Computed values

Task: estimate the r2SCAN+rVV10 result for an isolated Ag adatom on Cu(111) under 1.5% biaxial compressive strain.
Answer: dTS(ad–Cu), shortest, lowest-barrier hop 2.48 Å, transition-state height above the clean surface's topmost atom, for the lowest-barrier hop 2.06 Å, Bader charge at the saddle point of the lowest-barrier hop 0.04 e and size of the adatom's Hirshfeld spin moment at the activated state of the easiest hop 0.00 μ_B